Calculations on the (Mg_Ga–C_O) defect complex in monoclinic Ga2O3 (charge 0, spin 1/2, on the O site with 3 Ga at a mean 1.91 Å and the Ga site with 6 O at a mean 2.00 Å, about C1 symmetry, nucleus: O with 1 C at 1.42 Å and 2 Ga at 1.91 to 2.17 Å, 1.42 Å from the atom with the most spin) with DFT-HSE06 yield an isotropic ¹⁷O HFCC of -16.7 MHz, an electron–nuclear dipolar coupling constant T for ¹⁷O (A∥ = A_iso + 2T) of -22.8 MHz, a ¹⁷O quadrupole coupling constant of -7.50 MHz, a η of 0.54, a Voronoi spin population of the atom of 0.125 electrons and a spin-up minus spin-down s occupation in the atom's PAW sphere of 0.003 electrons.
With r2SCAN on HSE06 geometries, we obtain for Tc on Al's site in α-Al2O3 (R-3c) (charge 0, spin 1, about C1 symmetry, nucleus: O with 3 Al at 1.83 to 1.98 Å and 1 Tc at 2.00 Å, 2.0 Å from the atom with the most spin) (remark: in a test radical the isotropic part was over 25% off the all-electron value) an isotropic ¹⁷O HFCC of -5.10 MHz and an electron–nuclear dipolar coupling constant T for ¹⁷O (A∥ = A_iso + 2T) of 2.92 MHz.
With DD-PBE0 on HSE06 geometries, we obtain for the (O_i–Nb_Hf) defect complex in monoclinic HfO2 (#14) (charge 0, spin 1/2, about C1 symmetry, nucleus: O with 1 O at 2.03 Å and 3 Hf at 2.08 to 2.20 Å, 2.03 Å from the atom with the most spin) (remark: this charge is never the stable one) an isotropic ¹⁷O HFCC of -48.9 MHz, an electron–nuclear dipolar coupling constant T for ¹⁷O (A∥ = A_iso + 2T) of -65.7 MHz, a ¹⁷O quadrupole coupling constant of -4.10 MHz and a Voronoi spin population of the atom of 0.388 electrons.
With r2SCAN on HSE06 geometries, we obtain for the Co_Zr defect in monoclinic O2Zr (charge -1, spin 2, about C1 symmetry, nucleus: O with 3 Zr at 2.11 to 2.21 Å and 1 Co at 2.33 Å, 2.33 Å from the atom with the most spin) (remark: in a test radical the isotropic part was over 25% off the all-electron value) an isotropic ¹⁷O HFCC of -8.24 MHz and an electron–nuclear dipolar coupling constant T for ¹⁷O (A∥ = A_iso + 2T) of -2.42 MHz.
Calculations on Cu on Hf's site in HfSiO4 (I41/amd) (charge +1, spin 2, about C1 symmetry, nucleus: O with 1 Si at 1.64 Å, 1 Cu at 1.93 Å and 1 Hf at 2.16 Å, 1.93 Å from the atom with the most spin) with PBEsol on HSE06 geometries (remark: a lower, rearranged state exists) yield an isotropic ¹⁷O HFCC of -10.7 MHz, an electron–nuclear dipolar coupling constant T for ¹⁷O (A∥ = A_iso + 2T) of -11.2 MHz, a ¹⁷O quadrupole coupling constant of 5.62 MHz and a Voronoi spin population of the atom of 0.269 electrons.
With PBEsol on HSE06 geometries, we obtain for Cr on Hf's site in HfZrO4 (Pc) (polar orthorhombic phase, Hf and Zr in alternate (001) planes, charge -1, spin 3/2, about C1 symmetry, nucleus: O with 2 Zr at 2.08 to 2.21 Å, 1 Cr at 2.21 Å and 1 Hf at 2.24 Å, 2.21 Å from the atom with the most spin) an isotropic ¹⁷O HFCC of -2.53 MHz, an electron–nuclear dipolar coupling constant T for ¹⁷O (A∥ = A_iso + 2T) of -0.77 MHz, a ¹⁷O quadrupole coupling constant of -1.74 MHz and a Voronoi spin population of the atom of 0.019 electrons.
With PBEsol on HSE06 geometries, we obtain for the (N_O–N_O) defect complex in B1 MgO (charge +2, spin 1, about D2h symmetry, nucleus: O with 6 Mg at 1.91 to 2.17 Å, 3.17 Å from the atom with the most spin, mean of 4 alike) an isotropic ¹⁷O HFCC of -1.19 MHz, an electron–nuclear dipolar coupling constant T for ¹⁷O (A∥ = A_iso + 2T) of -0.95 MHz, a ¹⁷O quadrupole coupling constant of -0.60 MHz and a Voronoi spin population of the atom of 0.010 electrons.
With DFT-HSE06, we obtain for Zn on Y's site in cubic Y2O3 (Ia-3) (charge +2, spin 3/2, on the Y site with 6 O at a mean 2.28 Å, about C3 symmetry, nucleus: O with 3 Y at 2.30 to 2.39 Å, with the most spin, mean of 3 alike) (remark: a lower, rearranged state exists; the ground state is unsure) an isotropic ¹⁷O HFCC of -13.1 MHz, an electron–nuclear dipolar coupling constant T for ¹⁷O (A∥ = A_iso + 2T) of -40.6 MHz, a ¹⁷O quadrupole coupling constant of -15.5 MHz, a η of 0.03, a Voronoi spin population of the atom of 0.842 electrons and a spin-up minus spin-down s occupation in the atom's PAW sphere of 0.011 electrons.
With PBEsol on HSE06 geometries, we obtain for the Rh_Ti defect in tetragonal O3SrTi (charge 0, spin 1/2, about C1 symmetry, nucleus: O with 1 Ti at 1.95 Å, 1 Rh at 1.96 Å and 3 Sr at 2.68 to 2.76 Å, 1.96 Å from the atom with the most spin, mean of 2 alike) (remark: some of the distortion may be the host's own) an isotropic ¹⁷O HFCC of -1.36 MHz, an electron–nuclear dipolar coupling constant T for ¹⁷O (A∥ = A_iso + 2T) of -10.8 MHz, a ¹⁷O quadrupole coupling constant of -4.38 MHz and a Voronoi spin population of the atom of 0.073 electrons.
With DD-PBE0 on HSE06 geometries, we obtain for Tc at the Zn position in wurtzite zinc monoxide (charge +3, spin 1, about C3v symmetry, nucleus: O with 1 Tc at 1.83 Å and 3 Zn at 2.13 to 2.24 Å, 1.83 Å from the atom with the most spin, mean of 3 alike) an isotropic ¹⁷O HFCC of -2.90 MHz, an electron–nuclear dipolar coupling constant T for ¹⁷O (A∥ = A_iso + 2T) of -8.81 MHz, a ¹⁷O quadrupole coupling constant of 4.07 MHz and a Voronoi spin population of the atom of 0.086 electrons.